Computed values

When In13Hg6MgCu14BS35 (P1, triclinic) is calculated with r2SCANh, the formation energy is -0.6 eV per atom.
We ran r2SCAN+rVV10 on ZnBa2Se3 (Pnma, orthorhombic) and found that its formation energy is -1.9 eV per atom.
When NbAlN2 (P63/mmc, hexagonal) is calculated with HSEsol, the formation energy is -1.5 eV per atom.
We ran r2SCAN on silver gallium oxide (P-4m2, tetragonal) and found that its formation energy is -1.3 eV per atom.
When SnPbGe2Se4 (Pm, monoclinic) is calculated with r2SCAN, the formation energy is -0.4 eV per atom.
When Al6Mo8ReN18 (Amm2) is calculated with r2SCAN, the formation energy is -0.9 eV per atom.
We ran r2SCAN on Chevrel-phase Mo6YS8 and found that its formation energy is -1.1 eV per atom.
We ran r2SCAN+rVV10 on La3SrSb4 (Cmmm, orthorhombic) and found that its formation energy is -1.4 eV per atom.
When La2C2As (Cmmm) is calculated with r2SCAN, the formation energy is -0.9 eV per atom.
We ran r2SCAN+rVV10 on ZnNi2Mg5Sb2Te4 (R3m, rhombohedral) and found that its formation energy is -0.7 eV per atom.
We ran r2SCAN+rVV10 on KB4N4 (R-3m) and found that its formation energy is -1.2 eV per atom.
We ran r2SCAN+rVV10 on TcSn3AlHg4Ag7Te8Se8 (P1, triclinic) and found that its formation energy is -0.2 eV per atom.
When Ag16Cu7Rh(PO4)8 (P1) is calculated with r2SCAN, the formation energy is -1.2 eV per atom.
When Y4Ge3 (I-43d, cubic) is calculated with r2SCAN+rVV10, the formation energy is -1.0 eV per atom.
We ran r2SCAN on PaGe2 (Fddd) and found that its formation energy is -0.3 eV per atom.
When WTaTiZrN5 (R3m, rhombohedral) is calculated with r2SCAN, the formation energy is -1.2 eV per atom.